We ran r²SCAN+rVV10 on single Cs atom on defective monolayer h-BN (divacancy, free-standing) (at the site where it adsorbs) (remark: this method missed its lab check) and found that its distance from the sheet's mid-plane is 2.57 Å.

When one Ta atom on free-standing monolayer h-BN with a four-atom hole (one N and its three neighbours) whose 6 rim atoms are replaced by O (at its deepest site) is calculated with r²SCAN+rVV10, the distance from the sheet's mid-plane is 0.37 Å, the Bader charge of Ta is 0.89 e, the Hirshfeld moment of Ta is 2.65 μB, the net spin moment is 3 μB, the shortest Ta-O distance is 2.15 Å and the shortest Ta-B distance is 2.16 Å.

When Zr adatom on free-standing single-layer hexagonal BN with a four-atom vacancy (one N plus its three nearest neighbours) and 6 O-substituted rim atoms (at the site where it adsorbs) is calculated with r²SCAN+rVV10 (remark: this method missed its lab check), the distance from the sheet's mid-plane is 0.00 Å.

When one platinum atom on an unsupported, defect-free monolayer of GaSe (at the site where it adsorbs) is calculated with r²SCAN+rVV10 (remark: this method missed its lab check), the distance from the sheet's mid-plane is 2.16 Å.

When single Li atom on unsupported 1H-phase WSe2 monolayer with a pore left by removing one W and its full shell of six Se (transition state for permeation through the layer) is calculated with r²SCAN+rVV10, the distance from the sheet's mid-plane is 0.00 Å, the Bader charge of Li is 0.89 e, the Hirshfeld moment of Li is 0.01 μB, the net spin moment is 1 μB, the shortest Li-W distance is 3.18 Å and the deformation energy of the sheet is 0.10 eV.

We ran r²SCAN+rVV10 on one Mg atom on free-standing monolayer 1H-WSe2 with two Se vacancies, one in each face and as close as they can be (where it lands) (remark: this method missed its lab check) and found that its distance from the sheet's mid-plane is 2.18 Å.

When one Au atom on free-standing pristine monolayer 1H-MoSe2 (at the transition state for passing through) is calculated with r²SCAN+rVV10, the distance from the sheet's mid-plane is 0.00 Å, the Bader charge of Au is -0.23 e, the Hirshfeld moment of Au is 0.04 μB, the net spin moment is 1 μB, the shortest Au-Se distance is 2.50 Å and the shortest Au-Mo distance is 2.56 Å.

When single Zn atom on freestanding graphene with a V3 defect (at the site where it adsorbs) is calculated with r²SCAN+rVV10 (remark: this method missed its lab check), the distance from the sheet's mid-plane is 0.03 Å.

When a lone Al adatom on suspended monolayer graphene with a Stone-Wales defect (transition state for permeation through the layer) is calculated with r²SCAN+rVV10, the distance from the sheet's mid-plane is 1.17 Å, the Bader charge of Al is 1.95 e, the Hirshfeld moment of Al is 0.01 μB, the net spin moment is 1 μB, the shortest Al-C distance is 1.95 Å and the deformation energy of the sheet is 8.06 eV.

When Sb adatom on suspended graphene with a 5-7 tilt grain boundary (misorientation angle 21.8°) (transition state for permeation through the layer) is calculated with r²SCAN+rVV10, the distance from the sheet's mid-plane is 0.06 Å, the Bader charge of Sb is 1.67 e, the Hirshfeld moment of Sb is 0.38 μB, the net spin moment is 0.99 μB, the shortest Sb-C distance is 1.99 Å and the deformation energy of the sheet is 12.45 eV.

When one Cs atom on a free-standing graphene membrane with a F-terminated nanopore made by removing one six-membered ring, with 6 rim atoms bearing one F each (transition state for permeation through the layer) is calculated with r²SCAN+rVV10, the distance from the sheet's mid-plane is 0.00 Å, the Bader charge of Cs is 0.92 e, the shortest Cs-F distance is 2.63 Å, the shortest Cs-C distance is 3.15 Å and the deformation energy of the sheet is 3.34 eV.

When a lone Cu atom on free-standing graphene with a single C vacancy, strained by +2% biaxially (transition state for permeation through the layer) is calculated with r²SCAN+rVV10, the distance from the sheet's mid-plane is 0.00 Å, the Bader charge of Cu is 0.62 e, the Hirshfeld moment of Cu is 0.49 μB, the net spin moment is 1 μB, the shortest Cu-C distance is 1.74 Å and the deformation energy of the sheet is 1.03 eV.

When one Ga atom on free-standing monolayer h-BN with a six-atom hole (one ring) (at the site where it adsorbs) is calculated with r²SCAN+rVV10 (remark: this method missed its lab check), the distance from the sheet's mid-plane is 0.02 Å.

When Fe single atom + V_Se(top) + V_Se(bottom), nearest pair, in free-standing 1T-PtSe2 monolayer (at the site where it adsorbs) is calculated with r²SCAN+rVV10 (remark: this method missed its lab check), the distance from the sheet's mid-plane is 1.19 Å.

We ran r²SCAN+rVV10 on a single Pd adatom on free-standing pristine graphene under 2% biaxial tensile strain (transition state for permeation through the layer) and found that its distance from the sheet's mid-plane is 0.48 Å, its Bader charge of Pd is 0.48 e, its Hirshfeld moment of Pd is 0.05 μB, its net spin moment is 0 μB, its shortest Pd-C distance is 1.93 Å and its deformation energy of the sheet is 13.14 eV.

When single K adatom on a free-standing pristine 1T-HfS2 monolayer (at the site where it adsorbs) is calculated with r²SCAN+rVV10 (remark: this method missed its lab check), the distance from the sheet's mid-plane is 3.72 Å.